Calculated properties

* cubic PbTe (111)/tetragonal TlInSe₂ (100) heterointerface: r2SCAN+rVV10 with HSE06 band edges valence band offset of PbTe with respect to TlInSe₂ 1.34 eV, conduction band offset of PbTe with respect to TlInSe₂ 0.775 eV
* β-BaB₂O₄ (11-20)/cubic SrCl₂ (110) heterointerface, fit 2: r2SCAN+rVV10 with HSE06 band edges valence band offset of BaB₂O₄ with respect to SrCl₂ -0.237 eV, conduction band offset of BaB₂O₄ with respect to SrCl₂ -0.160 eV
* cubic ZnGa₂O₄ (100)/tetragonal Cu₂HgSiTe₄ (001) heterointerface: r2SCAN+rVV10 with HSE06 band edges valence band offset of ZnGa₂O₄ with respect to Cu₂HgSiTe₄ -3.04 eV, conduction band offset of ZnGa₂O₄ with respect to Cu₂HgSiTe₄ 0.683 eV
* orthorhombic LaRhO₃ (001)/cubic Si (100) heterointerface, fit 2: r2SCAN+rVV10 with HSE06 band edges valence band offset of LaRhO₃ with respect to Si -0.908 eV, conduction band offset of LaRhO₃ with respect to Si 0.122 eV
* cubic ZnS (110)/tetragonal Ba₂HfS₄ (001) heterointerface: r2SCAN+rVV10 with HSE06 band edges valence band offset of ZnS with respect to Ba₂HfS₄ -0.282 eV, conduction band offset of ZnS with respect to Ba₂HfS₄ 1.50 eV
* rhombohedral Bi₂Te₂S (0001)/M-GdNbO₄ (010) heterointerface: r2SCAN+rVV10 with HSE06 band edges (remark: 4f levels left out) valence band offset of Bi₂Te₂S with respect to GdNbO₄ 2.77 eV, conduction band offset of Bi₂Te₂S with respect to GdNbO₄ -2.18 eV
* tetragonal XeF₂ (101)/cubic GaAs (100) heterointerface: r2SCAN+rVV10 with HSE06 band edges valence band offset of XeF₂ with respect to GaAs -1.13 eV, conduction band offset of XeF₂ with respect to GaAs 1.44 eV
* pyrochlore-type La₂Zr₂O₇ (110)/cubic TbNiSb (110) heterointerface: r2SCAN+rVV10 with HSE06 band edges (remark: 4f levels left out) valence band offset of La₂Zr₂O₇ with respect to TbNiSb -3.85 eV, conduction band offset of La₂Zr₂O₇ with respect to TbNiSb 1.25 eV
* tetragonal LaOCl (001)/hexagonal CaIn₂P₂ (0001) heterointerface: r2SCAN+rVV10 with HSE06 band edges valence band offset of LaOCl with respect to CaIn₂P₂ -3.82 eV, conduction band offset of LaOCl with respect to CaIn₂P₂ 0.646 eV
* R-3c AlF3(01-12) on P42/mnm SnO2(100), fit 2: r2SCAN+rVV10 with HSE06 band edges valence band offset of AlF₃ with respect to SnO₂ -2.26 eV, conduction band offset of AlF₃ with respect to SnO₂ 5.63 eV
* rhombohedral NaErS₂ (10-14)/cubic SnTe (100) heterointerface, fit 2: r2SCAN+rVV10 with HSE06 band edges (remark: 4f levels left out) valence band offset of NaErS₂ with respect to SnTe -1.99 eV, conduction band offset of NaErS₂ with respect to SnTe 0.893 eV
* cubic KCl (100)/rhombohedral BaSiF₆ (10-10) heterointerface: r2SCAN+rVV10 with HSE06 band edges valence band offset of KCl with respect to BaSiF₆ 3.08 eV, conduction band offset of KCl with respect to BaSiF₆ -0.644 eV
* orthorhombic BaMgF₄ (010)/orthorhombic LaYO₃ (100) heterointerface: r2SCAN+rVV10 with HSE06 band edges valence band offset of BaMgF₄ with respect to LaYO₃ -3.58 eV, conduction band offset of BaMgF₄ with respect to LaYO₃ -0.471 eV
* trigonal Mg₃Nb₆O₁₁ (01-12)/orthorhombic BaMgF₄ (010) heterointerface: r2SCAN+rVV10 with HSE06 band edges valence band offset of Mg₃Nb₆O₁₁ with respect to BaMgF₄ 7.06 eV, conduction band offset of Mg₃Nb₆O₁₁ with respect to BaMgF₄ -1.22 eV
* hexagonal ZnO (10-10)/monoclinic LaNbO₄ (110) heterointerface, fit 2: r2SCAN+rVV10 with HSE06 band edges valence band offset of ZnO with respect to LaNbO₄ 0.557 eV, conduction band offset of ZnO with respect to LaNbO₄ -2.18 eV
* rhombohedral MoS₂ (0001)/hexagonal WSe₂ (0001) heterointerface: r2SCAN+rVV10 with HSE06 band edges valence band offset of MoS₂ with respect to WSe₂ -0.532 eV, conduction band offset of MoS₂ with respect to WSe₂ -0.537 eV [observed: the interface of WSe2 with MoS2: valence band offset 0.83 eV (WSe2's edge is the higher, monolayer heterobilayer with finite twist angle, at K, micro-XPS with STM/STS), conduction band offset 0.76 eV (in size, atomically thin van der Waals heterostructure, micro-beam XPS and STM/STS)]